DFT results

| Formula | Space group | System | Method | Remark | E_vac − E_F [eV] |
|---|---|---|---|---|---|
| MgNb2Ir3 | P4/mmm | (110) surface, 4.1 Å film | HSE03 | - | 4.3 |
| Sc-Zr-Au compound Sc5ZrAu4 | P4/mmm, no. 123 | (101) facet, 9.8-Å-thick slab | mBEEF | - | 3.8 |
| tantalum tungsten molybdenum phosphide (TaWMo2P4) | P3m1, no. 156 | (11-20) facet, 6.4-Å-thick slab | DFT-PBEsol | - | 4.5 |
| Fe-Au compound FeAu4 | I4/mmm, no. 139 | (101) facet, 8.4-Å-thick slab | DFT-PBEsol | - | 5.1 |
| Co-Ga compound CoGa3 | P42/mnm, no. 136 | (100) facet, 6.2-Å-thick slab | MS2 | - | 4.4 |
| SrRuPF | P4/nmm, no. 129 | (100) facet, 8.0-Å-thick slab | HISS | - | 3.4 |
| Zr-Ir-Rh-Zn compound Zr3IrRh2Zn3 | P-62m, no. 189 | (10-10) facet, 12.6-Å-thick slab | hybrid DFT (HSE06) | - | 3.8 |
| Sc3HfC2S2 | P3m1 | (11-20) surface, 5.1 Å film | hybrid DFT (HSE06) | - | 2.9 |
| Zr-V-Ga compound ZrV2Ga4 | I4/mmm, no. 139 | (101) facet, 8.0-Å-thick slab | r2SCAN+D3(BJ)-ATM | - | 4.7 |
| Zr3C2O | C2/m, no. 12 | (010) facet, 14.7-Å-thick slab | DFT-PBEsol | - | 2.8 |
| Co-Ga-Al compound Co6GaAl5 | Cmmm, no. 65 | (010) facet, 6.0-Å-thick slab | DFT (r2SCAN) | - | 4.9 |
| Nb2WTiO8 | Cmmm | (100) surface, 10.2 Å film | DFT-PBEsol | - | 4.0 |
| Fe-Ir-Ni compound Fe2Ir5Ni2 | C2/m, no. 12 | (110) facet, 10.6-Å-thick slab | HISS | not the ground state | 4.6 |
| Zr2TiN2 | C2/m | (100) surface, 9.2 Å film | DFT-PBEsol | - | 2.9 |
| Ca-Ni-In compound CaNi2In2 | C2/m, no. 12 | (010) facet, 11.9-Å-thick slab | DFT (LDA) | - | 4.0 |
| Fe-Co-Pt compound FeCoPt | Imm2, no. 44 | (100) facet, 3.9-Å-thick slab | DFT (r2SCAN) | - | 4.6 |
| Ca-La-Zn-In compound CaLaZnIn | - | film with its surfaces parallel to the (110) planes, thickness ≈ 8 Å | DFT (r2SCAN) | - | 3.4 |
| Pt-Ni-Al compound PtNi5Al6 | Cmmm, no. 65 | (010) facet, 18.5-Å-thick slab | MGGAC | - | 4.9 |
| cobalt nickel arsenide (CoNiAs) | P-62m, no. 189 | (10-10) facet, 5.2-Å-thick slab | AM05 | - | 4.5 |
| Rh3NiB2 | C2/m | (100) surface, 5.5 Å film | DFT (r2SCAN) | - | 4.7 |
| Sc3IrGa2Al3 | - | (10-10) film, about 12 Å thick (on the ordered crystal's own axes), with Si for the outermost Ga | BEEF-vdW | - | 3.6 |
| NiAgBi2 | P-3m1 | (11-20) surface, 12.9 Å film | DFT (LDA) | - | 4.4 |
| Ta3Nb2Au | P4/mmm | (101) surface, 12.6 Å film | hybrid DFT (HSE06) | - | 3.6 |
| Au-Ag-Sn compound AuAg4Sn | - | film with its surfaces parallel to the (010) planes, around 9 Å in thickness, indices relative to the ordered structure's axes, outermost Sn exchanged for Ga | DFT (r2SCAN) | - | 4.1 |
| calcium iridium phosphide (CaIrP) | - | film with its surfaces parallel to the (100) planes, with a thickness of about 8 Å, orientation given in the ordered crystal's own axes | hybrid DFT (HSE06) | - | 3.3 |
| rutile-type PdF2 | P42/mnm, no. 136 | (001) facet, 8.7-Å-thick slab | DFT (r2SCAN) | - | 5.4 |
| Mn4Co3Ni | P4/mmm | (110) surface, 6.0 Å film | DFT (r2SCAN) | - | 4.3 |
| Y5InSe4 | I4/m | (110) surface, 12.9 Å film | DFT (r2SCAN) | - | 2.4 |
| Ta-Ru-Fe compound Ta2RuFe3 | P63/mmc, no. 194 | (10-10) facet, 8.2-Å-thick slab | DFT-PBEsol | - | 4.4 |
| Ba4ZnO | Cmcm | (001) surface, 10.7 Å film | vdW-DF2 | - | 1.0 |
| K-Pb-Bi compound KPbBi | P63mc, no. 186 | (10-10) facet, 16.1-Å-thick slab | DFT-PBEsol | - | 3.5 |
| Sc5RhAg4 | P4/mmm | (101) surface, 13.0 Å film | optB88-vdW | - | 3.6 |